Calculated properties

Formula; Symmetry; Case; Method; Remark; Result
Ru(0001) with 1.0 Cl per nm² on its terrace; -; etch step *RuO2 + *Cl → RuO2Cl(g) (the Ru is an adatom, and takes Cl from the terrace), 1.01 nm² cell; transition-state theory on rev-vdW-DF2//r²SCAN+rVV10; "not checked against measurements; a structure isn't fully relaxed; its electronic state is in doubt; the products lie above the transition state"; "log10 of the rate constant of crossing the barrier in s⁻¹ (from the start of the path, 25 °C) -4.4; log10 of the rate constant of crossing the barrier in s⁻¹ (from the start of the path, 250 °C) 3.4; log10 of the rate constant of crossing the barrier in s⁻¹ (from the start of the path, 600 °C) 7.5"
freestanding (101)-oriented tetragonal HfO2 (P42/nmc) thin film with a thickness of 5 cation layers; -; indexed with a = 3.6 Å, b = 3.6 Å, c = 5.2 Å, 2 × (O → NH) per 45 Å² on each surface; r²SCAN+rVV10; "not checked against measurements; it may have no barrier to the lower form; only metastable"; "effective coordination number in cation layer 1 (counted from the surface, mean of both faces) 6.3; effective coordination number in cation layer 2 (counted from the surface, mean of both faces) 7.1; effective coordination number in cation layer 3 (counted from the surface, mean of both faces) 7.0"
gas-phase electron-impact dissociative ionization e + TeOBr → TeO⁺ + Br + 2e; -; -; CCSD(T)//ωB97X-D3(BJ); not checked against measurements; thermochemical threshold energy at 0 K 11.15 eV
gaseous Ca(O2CH)⁻; -; singlet, anion of: (formato)calcium; ωB97X-D3(BJ); -; "Hirshfeld charge on the Ca atom -0.42 e; Hirshfeld charge on the formato ligand -0.57 e"
amorphous Si3N4 with surface densities of 4.3 NH2 and 4.3 NH per nm²; -; "reaction N-H* + Mo(NtBu)2(NMe2)2 → N-Mo(NtBu)2(NMe2)* + HNMe2 (Mo(NtBu)2(NMe2)2 = bis(tert-butylimido)bis(dimethylamido)molybdenum) at a full inhibitor layer of acetic acid (bound by AcOH + NH2* → C2H3O2* + NH3; 4.3 per nm²), 10 Pa gas pressure, 1.16 nm² cell"; transition-state theory on rev-vdW-DF2//r²SCAN+rVV10; "not checked against measurements; an unconfirmed saddle; its edge-sharing tetrahedra may be unusually reactive; one patch of a glass that a learned potential made; the slab has a lower form; with estimated vibrations"; "log10 of the reverse rate constant in s⁻¹ (250 °C) 12.8; log10 of the reaction probability per collision (250 °C) -24.3"
gas-phase reaction GaH2(OiPr) → GaH(OiPr) + H; -; -; a collision-limit estimate on ωB97M-V//PBE0-D3(BJ); not checked against measurements; "log10 of an upper bound on the high-pressure rate constant in s⁻¹ (200 °C) -20.1; log10 of an upper bound on the high-pressure rate constant in s⁻¹ (300 °C) -13.7; log10 of an upper bound on the high-pressure rate constant in s⁻¹ (400 °C) -9.2"
orthorhombic NiSi; Pnma, no. 62; Pt substituting for Si; r²SCAN; not checked against measurements; "formation energy relative to that of Pt's most stable site (extreme Ni-rich limit, where a native defect costs no energy) 0.23 eV; formation energy relative to that of Pt's most stable site (extreme Si-rich limit, where a native defect costs no energy) 4.44 eV; formation energy relative to that of Pt's most stable site (chemical potentials midway between their two extremes) 2.33 eV"
attack of HF2⁻(aq) that breaks the Al–O bond of Al(OH)2(H2O)-OSi(OH)3 (a cluster representing aluminum silicate); -; 3 extra explicit H2O, [etchant] = 1 M, incoming ligand coordinates to the metal first; PBE0-D3(BJ)/SMD//B3LYP-D4; "this method missed its lab check; includes the metal's uptake of water; the metal may hold too few waters; forms with a further bridge, which can be much lower, were left out"; "Gibbs energy of the third intermediate relative to the separated reactants (with the bond whole and a new group other than water on the metal, 25 °C) -44.1 kJ/mol; Gibbs energy of the product complex relative to the separated reactants (25 °C) -66.8 kJ/mol"
gaseous AlCl(NH2)2; -; name: diamidochloroaluminium; binary-encounter-Bethe (BEB) theory on Hartree-Fock orbitals with an ωB97M-V threshold; not checked against measurements; "electron-impact ionization rate coefficient (Maxwellian electrons, kT = 2 eV) 2.4e-16 m³/s; electron-impact ionization rate coefficient (Maxwellian electrons, kT = 3 eV) 2.1e-15 m³/s; electron-impact ionization rate coefficient (Maxwellian electrons, kT = 5 eV) 1.4e-14 m³/s; electron-impact ionization rate coefficient (Maxwellian electrons, kT = 10 eV) 7.5e-14 m³/s"
low-density amorphous InGaZnO4 (5.24 g/cm³); -; "In atom (bonded to 5 O; 2.67 Å from the defect) at interstitial H (charge -1; as a hydroxyl; nearest metals Zn at 2.4 Å, In at 2.7 Å, Zn at 2.8 Å, In at 2.9 Å and In at 2.9 Å)"; LAK on r²SCAN geometries; "such values missed their lab check, which had only other elements; a learned potential made the glass; it may ionize in a larger cell; metals trap two of the electrons, and in HSE06 such forms are almost never as stable as charge +1"; quadrupole coupling C_Q of ¹¹⁵In -121 MHz
amorphous SiO2 surface with OH at an areal density of 4.1 nm⁻²; -; "O atom (in a molecule with no bond to the surface; bonded to C and Si) of intact adsorbed Si(nPr)(OMe)3, areal coverage of 0.69 per square nanometer"; r²SCAN+rVV10; "one small patch, and a learned potential made the glass; the surface is metastable, as it has a lower form"; "bond length O-C 1.43 Å; bond length O-Si 1.63 Å; height above the adsorbate-free surface's top heavy atom 2.0 Å"
SiOC(CH3)(CHC(CH3)(O))_ad → acac_ad + Si_ad on rhodium (111); -; acac: acetylacetonate; r²SCAN+rVV10//rev-vdW-DF2; "the same calculation in rev-vdW-DF2 missed its lab check; the slab's lower magnetic state isn't used"; activation barrier from the adsorbed reactant 0.90 eV
reaction ScCpCl* → ScCl* + (Cp)* on Sc/Si-terminated ScSi(010) (axes c < a < b); -; -; r²SCAN+rVV10//rev-vdW-DF2; "this method puts whole depositions too far uphill; the program warned about an electronic state"; reaction energy (each species adsorbed separately) 1.08 eV
clean TiN(100) slab; -; Si atom (bonded to 3 H and N, and to N of the surface) of intact adsorbed SiH3(NiPr2), areal coverage of 0.86 per square nanometer; r²SCAN ΔSCF on r²SCAN+rVV10 geometries; not checked against measurements; "core-level Si 2p3/2 binding-energy shift (relative to Si bonded to 3 H and N in gaseous SiH3(NiPr2), after adding the adsorbate-free surface's work function) -2.03 eV; initial-state part of the Si 2p3/2 shift (relative to Si bonded to 3 H and N in gaseous SiH3(NiPr2), after adding the adsorbate-free surface's work function) 0.54 eV; final-state (screening) part of the Si 2p3/2 shift (relative to Si bonded to 3 H and N in gaseous SiH3(NiPr2), after adding the adsorbate-free surface's work function) -2.57 eV"
hexagonal Ti2AlC; P63/mmc, no. 194; bound H–vacancy pair, with the vacancy on the C site,, H coordinated by 6 Ti, vacancy formation energy included, H referenced to H2 gas and removed C to elemental C; PBEsol on rescaled r²SCAN geometries; not checked against measurements; "solution energy (without zero-point energy) 2.29 eV; solution energy (with zero-point energy from r2SCAN) 2.31 eV"
initially bare CoSi2(111), ending in a Si-Co-Si trilayer, after adsorbing 16.4 H per nm²; -; removal of one surface atom as SiH4(g), 1.10 nm² cell; rev-vdW-DF2//r²SCAN+rVV10; "not checked against measurements; an upper bound"; removal energy (at the easiest site found, with any ligands taken from the surface) 1.65 eV
cubic Cu; Fm-3m, no. 225; (11 -1 1) face, off-cut from (100), not reconstructed; PBEsol; not checked against measurements; work function 4.60 eV
reaction GeH(OH)2-GeH3 + H2O (Ge-Ge cleavage, aqueous, Ge cluster model); -; extra explicit H2O: 3, medium: pure water, mechanism: direct with no adduct; PBE0-D3(BJ)/SMD//B3LYP-D4; "this method missed its lab check; ωB97M-V's barriers for Ge and SiGe are far above those from measured etch rates"; "Gibbs energy barrier at 25 °C (largest rise from the reactants or any minimum reached first) 139.5 kJ/mol; log10 of the Eyring rate per bond in s⁻¹ (25 °C, in pure water) -11.6"
Ga2O3 (amorphous); -; "O atom (bonded to 3 Ga; 3.55 Å from the defect) at an O vacancy (charge 0; the missing O was bonded to 3 Ga; nearest metals Ga at 1.6 Å, Ga at 1.6 Å, Ga at 1.9 Å, Ga at 3.4 Å and Ga at 3.5 Å)"; HSE06 on r²SCAN geometries; "such values missed their lab check; a learned potential made the glass"; quadrupole coupling C_Q of ¹⁷O 5.58 MHz
diamond cubic Si; Fd-3m, no. 227; defect pair of interstitial O and substitutional Te, charge state 0, Cs symmetry; PBEsol at r²SCAN's lattice; -; mean distance from O to 2 Si neighbours (for the defect's O, 64-site cell, one k-point) 1.636 Å
amorphous phase of HfSiO4; -; reaction Si-O + H2 → Si-H + H-O of one molecule with one Si-O bond, for cleavage of an individual 1.62 Å Si–O bond chosen for a low-lying transition state, target Si bearing 4 O, departing O shared by 1 Si and 2 Hf at 98° and 155° to that bond; r²SCAN+rVV10; a learned potential made the glass; zero-point correction to the energy of the molecule beside the bond before it reacts (relative to the free gas and the empty glass) 0.14 eV
triclinic ordered Hf0.5Zr0.5O2; P-1, no. 2; La substituting for Zr, ordered alloy, at the chemical-potential limit that minimizes the defect formation energy, μ_La = -8.08 eV and μ_Zr = -9.04 eV referenced to the elements; r²SCAN with HSE06 band edges; not checked against measurements; "formation energy with Fermi level at valence band top (charge +1) 2.46 eV; formation energy with Fermi level at valence band top (charge -1) 3.99 eV; formation energy with Fermi level in mid gap 1.30 eV"
the reaction CH3N(CH3)CH2CHN(CH3)CH3* + O* → CH3N(CH3)CHCHN(CH3)CH3* + OH* on Co(0001); -; -; RPBE//rev-vdW-DF2; not checked against measurements; reaction energy (each species adsorbed separately) 0.15 eV
polar orthorhombic (Pca21) ZrO2 with Ba on 3.12% of the cation sites and Ta on 6.25% of the cation sites; -; stress-free, one quasi-random Zr29Ta2BaO64 cell, single domain, axis 1 the long one and 3 along the polarization as counted from fluorite; LDA; not checked against measurements; "piezoelectric constant d33 -4.0 pm/V; piezoelectric constant d31 -1.4 pm/V; piezoelectric constant d32 -2.8 pm/V; piezoelectric constant d15 -1.8 pm/V; piezoelectric constant d24 10.2 pm/V; piezoelectric constant d33,f of a clamped film (along c) -5.51 pm/V"